Computed values

the dissociation of adsorbed MoCl4 into adsorbed MoCl3 and Cl on CH3-precovered Mo(110) (7.1 CH3 per nm²) (slab area 1.12 × 10⁻¹⁴ cm² per cell) was studied in r²SCAN+rVV10//rev-vdW-DF2 (remark: the same calculation in rev-vdW-DF2 missed its lab check on clean surfaces' barriers), where its intrinsic activation energy of the surface step, from the adsorbed reactant equals 0.67 eV, its transition-state energy referenced to the vapour-phase reactant equals -1.75 eV and its transition-state destabilisation relative to the clean surface, both energies referenced to the gas (positive = less stable) equals 3.98 eV. the reaction Ru(acac)2(CO)2* → Ru(acac)(CO)2* + acac* on Ru(0001) precovered with 7.5 H per nm² (1.59 nm² cell, acac: acetylacetonate) was studied in r²SCAN+rVV10//rev-vdW-DF2 (remark: the same calculation in rev-vdW-DF2 missed its lab check on clean surfaces' barriers; the saddle is mainly another motion than the bond's breaking), where its intrinsic activation energy of the surface step, from the adsorbed reactant equals 0.80 eV.